Calculated properties

1. tetragonal CoPt(001) grown on cubic BaO(100): r²SCAN+rVV10 minimum interfacial distance 2.05 angstrom, interface dipole 3.29 eV
2. ZrCoZn in Imma, partner: Ru(0001): r2SCAN work of adhesion at the interface with Ru(0001) calculated with the r2SCAN functional 4.18 J/m²
3. chalcopyrite AgGaTe₂(101) grown on cubic Mg₂Ge(110): r²SCAN+rVV10 ideal work of separation 0.848 J/m², minimum interfacial distance 2.61 angstrom, interface dipole 0.501 eV
4. Cmc21 Si2N2O(110) on Fm-3m HfO2(110), fit 2: r²SCAN+rVV10 ideal work of separation 2.69 J/m², minimum interfacial distance 1.61 angstrom, interface dipole 1.87 eV